DFT results

Ba2TiFeO6 [Fm-3m], V_Fe^× center, pure-element reservoirs, 40-atom supercell by r2SCAN+rVV10 → formation energy 8.07 eV
Ca2Pt4GaSn3 [P-4m2], H_i^× center, pure-element reservoirs, 30-atom supercell by HSE (remark: doubtful: it includes the strain energy of another functional's geometry) → formation energy 0.04 eV
RuPt4NiGe4 [Amm2], V_Ge^× center (next to 6 Pt and 1 Ru), pure-element reservoirs, 30-atom supercell by TM (remark: doubtful: it includes the strain energy of another functional's geometry) → formation energy 3.01 eV
In7P4Sb3 [P1], neutral In-on-P antisite (site 3 of 4), 28-atom cell, from the pure elements by MS0 (remark: doubtful: it includes the strain energy of another functional's geometry) → formation energy 1.82 eV
K2N4TiW [I-4], neutral Ti on the K site (site 1 of 2), 40-atom cell, from the pure elements by r2SCAN+D3(BJ)-ATM (remark: doubtful: it includes the strain energy of another functional's geometry) → formation energy 3.41 eV
Pb3Sn2Se4Te [Cm], neutral Pb-on-Sn antisite (next to 6 Se), 30-atom cell, from the pure elements by LAK (remark: doubtful: it includes the strain energy of another functional's geometry) → formation energy -0.68 eV
MgPd2Ga [P4/mmm], Mg_Pd^× center, pure-element reservoirs, 32-atom supercell by r²SCAN → formation energy 1.25 eV
La9Co2Sn3 [P-3m1], neutral Co vacancy, 28-atom cell, from the pure elements by r²SCAN → formation energy 0.24 eV
AuSbS2 [P-1], neutral Sb vacancy, 32-atom cell, from the pure elements by mBEEF (remark: doubtful: it includes the strain energy of another functional's geometry) → formation energy 1.73 eV
Ti10NiSnSb4 [C2], V_Ti^× center (6-fold site), pure-element reservoirs, 32-atom supercell by GGA-PBEsol → formation energy 1.79 eV
InGa6As4Sb3 [P1], Sb_Ga^× center (site 2 of 6), pure-element reservoirs, 28-atom supercell by r²SCAN → formation energy 2.24 eV
LaRhSn3 [I4mm], neutral La vacancy, 25-atom cell, from the pure elements by r²SCAN → formation energy 3.49 eV
Ag2IrF6 [P-31m], V_F^× center, pure-element reservoirs, 27-atom supercell by r²SCAN → formation energy 3.73 eV
Mg2NiO3 [P-3m1], neutral Mg vacancy, 54-atom cell, from the pure elements by GGA-PBEsol → formation energy 4.95 eV
NbMo11Al4 [I-42m], neutral Mo vacancy (site 1 of 3), 32-atom cell, from the pure elements by GGA-PBEsol → formation energy 3.83 eV
Ti5NbCN5 [P3m1], neutral N-on-C antisite, 48-atom cell, from the pure elements by HSE (remark: doubtful: it includes the strain energy of another functional's geometry) → formation energy -1.59 eV
K2PdF3Cl [Amm2], Cl_Pd^× center, pure-element reservoirs, 28-atom supercell by GGA-PBEsol → formation energy 2.39 eV
Hf2PtS3Se3, V_S^× center (site 2 of 3) in a sheet, pure-element reservoirs, 27-atom supercell by r²SCAN → formation energy 1.96 eV
Mg3Sc4Rh [P4/mmm], V_Sc^× center (12-fold site), pure-element reservoirs, 32-atom supercell by r²SCAN → formation energy 1.62 eV
SnSi4 [Cm], neutral Si interstitial, 30-atom cell, Sn-rich by PET-MAD-S 1.6 (machine-learned potential) → formation energy 3.22 eV
VNi14Si [P4/mmm], Vac_Ni^× center (site 2 of 5), pure-element reservoirs, 32-atom supercell by GGA-PBEsol → formation energy 1.39 eV
MgSc2Sn [P4/mmm], neutral Mg-on-Sc antisite, 32-atom cell, from the pure elements by HSE (remark: doubtful: it includes the strain energy of another functional's geometry) → formation energy 0.32 eV
Hf5ZrN6 [Cm], V_N^× center (site 4 of 6), pure-element reservoirs, 36-atom supercell by MACE-MPA-0 (machine-learned potential) → formation energy 3.26 eV
Ti3WMo2B4 [Amm2], neutral N interstitial, 30-atom cell, from the pure elements by r²SCAN → formation energy -0.24 eV
CoPdNi2 [Cm], Ni_Co^× center, pure-element reservoirs, 36-atom supercell by GGA-PBEsol → formation energy 0.11 eV
Ga4Al2N3P3 [P2], V_N^× center (next to 2 Al and 2 Ga), pure-element reservoirs, 24-atom supercell by r²SCAN → formation energy 2.81 eV
Ca3N [P63/mcm], H_i^× center, in the calcium-rich limit, using a cell of 24 atoms by r2SCAN+D3(BJ)-ATM (remark: doubtful: it includes the strain energy of another functional's geometry) → formation energy -0.75 eV
Cs2TeO2F4 [C2/m], V_Cs^× center, pure-element reservoirs, 36-atom supercell by r²SCAN → formation energy 6.04 eV
Zr7TaC4N4 [Pm], neutral N vacancy (site 3 of 4), 32-atom cell, from the pure elements by TM (remark: doubtful: it includes the strain energy of another functional's geometry) → formation energy 2.47 eV
ZrFeCo2 [C2/m], neutral Zr vacancy (20-fold site), 36-atom cell, from the pure elements by GGA-PBEsol (remark: doubtful: it relaxed to a cell whose proportions differ from the given one's by over 8%) → formation energy 4.30 eV
ordered YSc1.5In0.5N3 [C2], V_Sc^× center (site 3 of 3), pure-element reservoirs, 36-atom supercell by PET-OMat-S (machine-learned potential) → formation energy 8.43 eV
Ti3VMn4 [P4/mmm], neutral Ti vacancy (site 1 of 2), 32-atom cell, from the pure elements by r²SCAN (remark: doubtful: the cells may be in different spin or electronic states, so their differences needn't come from the stated change) → formation energy 1.39 eV